Computed values

HSE06 on r2SCAN geometries run on InGaZnO4 in the amorphous state, In atom (bonded to 6 O; 3.26 Å from the defect) at interstitial H (charge -1; as a hydroxyl; nearest metals Ga at 2.3 Å, In at 2.8 Å, In at 2.9 Å, In at 3.2 Å and In at 3.3 Å) (remark: such values missed their lab check, which had only other elements; a learned potential made the glass; it may ionize in a larger cell; metals trap two of the electrons, and in HSE06 such forms are almost never as stable as charge +1) finished: C_Q (e²qQ/h) of ¹¹⁵In = -155 MHz